First-principles data

[BEEF-vdW] Ti₄WCo₃ (P4/mmm, No. 123), Zr at the Ti position (ZrTi) (next to 4 Co, 6 Ti and 4 W), substituted fraction x = 1/16: density of states within about 0.4 eV of the Fermi level = 1.064 states/eV per atom
[PBEsol+D3] Ca₂Cu₄Ga₃Si (P4̄m2, No. 115): density of states within about 0.4 eV of the Fermi level = 0.406 states/eV per atom
[PBEsol] RhPt2Zn4 (I4/mmm), neutral Zn vacancy, 28-atom cell: density of states within about 0.4 eV of the Fermi level = 0.296 states/eV per atom
[PBEsol] Ti4VC2N3 (R3m), Sn substituting for Ti (site 1 of 4), 1 in 16: density of states within about 0.4 eV of the Fermi level = 0.389 states/eV per atom